DFT results

Within r2SCAN, hexagonal C15 La12 Mn5 (P$\bar{6}$2m) (remark: metallic, and in good metals electrons carry most of the heat) is found to have a ratio of bulk to shear moduli (K/G) of 1.91, a v$_l$ of 5.14 km/s, a transverse sound velocity of 2.86 km/s, a mean sound velocity v$_m$ of 3.18 km/s, a θ$_D$ of 363 K and a κ$_{min}$ of 0.89 W/m·K.
Within r2SCAN, monoclinic F6 Mg1 Ta1 (C2/m) is found to have a principal EFG component V$_{zz}$ at the Mg site of 0.078 ×10²¹ V/m², an EFG asymmetry (Mg) of 0.60, a Mg quadrupolar coupling constant C$_Q$ (absolute value) of 0.378 MHz, a Mg NQR frequency ν$_{NQR}$ (highest line) of 0.107 MHz, a principal EFG component V$_{zz}$ at the Ta site of -14.0 ×10²¹ V/m² and an EFG asymmetry (Ta) of 0.12.
monoclinic Br4 K1 S1 Ta1 (C2) was studied in r²SCAN+rVV10, where its formation energy equals -1.31 eV atom⁻¹.
V2Ir3Pt3 (Pm) was studied in r2SCAN, where its second-order elastic constant C$_{46}$ equals -1.1 GPa.
monoclinic Cd2 Cu1 F8 (C2/m) was studied in r²SCAN shifted to the HSE06 gap, where its refractive index extrapolated to infinite wavelength equals 2.56, its electronic part of the relative permittivity (ε$_{el}$) equals 6.54, its real refractive index (589 nm) equals 2.31, its static electronic birefringence equals 0.837, its birefringence Δn at 589 nm equals 0.364 and its direct absorption onset at α = 1 μm⁻¹ equals 0.97 eV.
monoclinic La2 Ni1 O6 Sn1 (P2$_1$/c) was studied in r²SCAN+U, where its K$_0$ equals 158 GPa.
Cs2NiF5 (P4/mmm) was studied in r²SCAN+U, where its site-averaged Ni spin moment (incl. induced contributions) equals 1 μB.
tetragonal Ga1 Nb1 O6 Sr2 (I4/m) was studied in r2SCAN, where its average electron effective mass equals 1.90 mₑ.
triclinic B2 Ba1 Ge1 S6 (P1) was studied in HSE06, where its calculated smallest valence-to-conduction band separation at the same k-point equals 3.75 eV and its calculated band-gap energy (incl. SOC) equals 3.56 eV.
Within r2SCAN, Nb3InC (Cmcm) is found to have an unscreened plasma energy of the conduction electrons of 3.28 eV, a lowest of the three principal unscreened plasma energies of 2.75 eV, a lowest bulk plasmon energy of 18.61 eV, an absorptance averaged over the solar spectrum in the opaque limit of 45 %, a daylight transmittance of a 10 nm film of 23 % and a hyperbolic bandwidth of 0.00 eV.
orthorhombic Ga9 La3 Zn2 (Immm) was studied in r2SCAN, where its formation energy equals -0.55 eV atom⁻¹.
Fe3Pd4Au (Pmma) was studied in r2SCAN, where its calculated band-gap energy (incl. SOC) equals 0.00 eV.
trigonal Ba1 P2 Pd2 Y1 (P$\bar{3}$m1) was studied in r2SCAN, where its formation energy equals -1.26 eV atom⁻¹.
La8CSe4S3 (R-3m) was studied in r²SCAN+rVV10, where its average Bader volume of La equals 22.8 Å³, its average Bader volume of C equals 22.2 Å³, its average Bader volume of Se equals 32.8 Å³ and its average Bader volume of S equals 27.9 Å³.
C15 ThOs$_2$ was studied in r2SCAN, where its reflectance at 450 nm equals 60 %, its reflectance at 550 nm equals 54 %, its reflectance at 633 nm equals 60 % and its reflectance at 650 nm equals 63 %.
Within r2SCAN, tetragonal Ir4 Nb5 Zn1 (P4/mmm) is found to have an ε$_2$^inter(3 eV) of 24 and an ε$_2$^inter(5 eV) of 13.
hexagonal Ga3 Rh1 Sc3 Si2 (P$\bar{6}$2m) was studied in r2SCAN (remark: metallic, and in good metals electrons carry most of the heat), where its ratio of bulk to shear moduli (K/G) equals 1.51, its v$_l$ equals 6.32 km/s, its transverse sound velocity equals 3.75 km/s, its mean sound velocity v$_m$ equals 4.15 km/s, its θ$_D$ equals 483 K and its κ$_{min}$ equals 1.2 W/m·K.
orthorhombic Al1 Ca3 (Pnma) was studied in r2SCAN, where its occupation n_3p per Al atom equals 3.7 and its centroid of the occupied Al 3p PDOS (E$_F$ = 0) equals -1.21 eV.
tetragonal Cu2 Pd1 Pt9 (P4/mmm) was studied in r2SCAN, where its Fermi-level DOS projected onto Pd 4d orbitals (per eV per Pd atom) equals 0.80, its Fermi-level DOS projected onto Pt 5d orbitals (per eV per Pt atom) equals 0.90 and its Fermi-level DOS projected onto Cu 3d orbitals (per eV per Cu atom) equals 0.28.
Within r2SCAN, monoclinic Ni1 Se4 V2 (C2/m) is found to have an occupation n_3d per Ni atom of 8.6, a centroid of the occupied Ni 3d PDOS (E$_F$ = 0) of -2.75 eV, an occupation n_3d per V atom of 3.8, a centroid of the occupied V 3d PDOS (E$_F$ = 0) of -1.93 eV, an occupation n_4p per Se atom of 4.6 and a centroid of the occupied Se 4p PDOS (E$_F$ = 0) of -3.51 eV.
monoclinic O11 Ta2 W2 (C2) was studied in r2SCAN, where its SOC-corrected cohesive energy equals 6.66 eV atom⁻¹.
rhombohedral C2 Cr1 Cs1 O6 (R$\bar{3}$) was studied in r²SCAN+U shifted to the HSE06 gap, where its real part of the refractive index at 589 nm with the electric field perpendicular to c equals 1.81 and its refractive index along the c axis at 589 nm equals 1.60.
Within HSE06, tetragonal Cu2 Mg1 Se4 Si1 (I$\bar{4}$2m) is found to have a calculated band gap E$_g$ of 2.01 eV.
Within r²SCAN+rVV10, trigonal Au1 Bi1 Te1 (P3m1) is found to have a DOS at the Fermi level of 0.35 per eV per atom.